Calculated properties

Task: estimate the GGA-PBEsol result for half-Heusler NbCoSb in F$\bar{4}$3m (remark: doubtful: the average over energy may be far from the value at the Fermi level itself, and can even change the other way).
Answer: average DOS within approximately ±0.2 eV of the Fermi level 1.533 states/eV per atom

Task: estimate the DFT-LDA result for body-centered tetragonal In.
Answer: average DOS within approximately ±0.2 eV of the Fermi level 0.479 states/eV per atom, average electron speed at the Fermi level 14.18 10⁵ m/s, elastic stiffness constant C$_{11}$ 45.29 GPa, elastic stiffness constant C$_{12}$ 51.87 GPa, elastic stiffness constant C$_{13}$ 46.55 GPa and elastic stiffness constant C$_{33}$ 47.28 GPa
Experimentally, it has a C11 of 45.1 GPa (bct, single crystal, 300 K), a C12 of 40.06 GPa (tetragonal, single crystal, 300 K, adiabatic), a C13 of 41.51 GPa (bct, single crystal, 300 K) and a C33 of 44.3 GPa (tetragonal, single crystal, 300 K, adiabatic).

Q: What does DFT-LDA give for the potassium lead zinc arsenide K$_{2}$PbZnAs$_{2}$ in P$\bar{6}$m2 (in the K$_{2}$HgZnAs$_{2}$ lattice) (remark: doubtful)?
A: The average DOS within approximately ±0.2 eV of the Fermi level is 0.287 states/eV per atom.

Q: What does DFT-LDA give for the lanthanum palladium silicide LaPd$_{2}$Si$_{2}$ in I4/mmm?
A: The average DOS within approximately ±0.2 eV of the Fermi level is 0.523 states/eV per atom.